DFT results

| Formula | Symmetry | System | Theory | Remark | Result |
|---|---|---|---|---|---|
| Hg$_{2}$AsI | R3m, rhombohedral | Se$_{As}$, 14.3% Se | DFT (PBEsol) | - | D(E) averaged from about 0.4 eV below to about 0.4 eV above E$_{F}$ 0.151 states/eV per atom |
| Sn$_{2}$Si$_{3}$C$_{2}$Ge$_{3}$ | R3m, rhombohedral | (11-20) slab, 3.7 Å film | vdW-DF-C09 | doubtful | EA 4.3 eV |